HSE06 on r2SCAN+rVV10 geometries predicts that the antipolar Pbca phase of HfO2 with Y and Ta substituted on 6.25% and 6.25% of the cation sites, respectively (stress-free, one quasi-random Hf28Y2Ta2O64 cell) (remark: not checked against measurements) has an energy relative to the polar Pca21 phase of -12.7 meV per formula unit.

r2SCAN+rVV10 predicts that Zn-doped m-Hf0.5Zr0.5O2 (P21/c), 3.12 cat% Zn, with 1.56% compensating O vacancies (stress-free, one quasi-random Zr16Hf15ZnO63 cell) (remark: not checked against measurements) has an energy relative to the polar Pca21 phase of -37.9 meV per formula unit.

HSE06 on r2SCAN+rVV10 geometries predicts that the antipolar Pbca phase of Hf0.5Zr0.5O2 with Pb substituted on 6.25% of the cation sites and 3.12% of the O sites vacant for charge compensation (stress-free, one quasi-random Hf15Zr15Pb2O62 cell) (remark: not checked against measurements) has an energy relative to the polar Pca21 phase of -10.4 meV per formula unit.

HSE06 on r2SCAN+rVV10 geometries gives the antipolar Pbca phase of Hf0.5Zr0.5O2 with Y substituted on 6.25% of the cation sites and 1.56% of the O sites vacant for charge compensation (stress-free, one quasi-random Hf15Zr15Y2O63 cell) (remark: not checked against measurements) an energy relative to the polar Pca21 phase of -6.5 meV per formula unit.

HSE06 on r2SCAN+rVV10 geometries gives the antipolar Pbca phase of ZrO2 with Al and Ta substituted on 12.5% and 12.5% of the cation sites, respectively (stress-free, one quasi-random Zr24Al4Ta4O64 cell) (remark: not checked against measurements) an energy relative to the polar Pca21 phase of 42.7 meV per formula unit.

HSE06 on r2SCAN+rVV10 geometries predicts that non-polar orthorhombic (Pbcn) Hf0.5Zr0.5O2 with Lu on 6.25% of the cation sites and Ta on 6.25% of the cation sites (stress-free, one quasi-random Hf14Zr14Lu2Ta2O64 cell) (remark: not checked against measurements) has an energy relative to the polar Pca21 phase of 9.9 meV per formula unit.

PBEsol predicts that m-Hf0.5Zr0.5O2 (space group P21/c) with substitutional Gd at 3.12% and Ga at 3.12% of cation sites plus charge-compensating vacancies at 1.56% of O sites (stress-free, one quasi-random Hf15Zr15GdGaO63 cell) (remark: not checked against measurements) has an energy relative to the polar Pca21 phase of -47.7 meV per formula unit.

PBEsol gives non-polar orthorhombic (Pbcn) HfO2 with Ce on 12.5% of the cation sites, with the dopants filling adjacent cation planes in turn, normal to the polar phase's a axis (stress-free, Hf28Ce4O64 cell) (remark: not checked against measurements) an energy relative to the polar Pca21 phase of 69.4 meV per formula unit.

r2SCAN+rVV10 gives Te-substituted HfO2 (monoclinic, P21/c) with a Te cation fraction of 12.5% (stress-free, one quasi-random Hf28Te4O64 cell) (remark: not checked against measurements) an energy relative to the polar Pca21 phase of -40.4 meV per formula unit.

LDA gives Yb-doped m-ZrO2 (P21/c), 12.5 cat% Yb, with 3.12% compensating O vacancies (stress-free, one quasi-random Zr28Yb4O62 cell) (remark: not checked against measurements) an energy relative to the polar Pca21 phase of -20.9 meV per formula unit.

r2SCAN+rVV10 predicts that HfO2 in the orthorhombic Pbcn structure with 12.5% In and 12.5% Ta substitution on the cation sublattice (stress-free, one quasi-random Hf24In4Ta4O64 cell) (remark: not checked against measurements) has an energy relative to the polar Pca21 phase of 23.2 meV per formula unit.

PBEsol gives Zn-doped m-Hf0.5Zr0.5O2 (P21/c), 6.25 cat% Zn, with 3.12% compensating O vacancies (stress-free, one quasi-random Hf15Zr15Zn2O62 cell) (remark: not checked against measurements) an energy relative to the polar Pca21 phase of -51.5 meV per formula unit.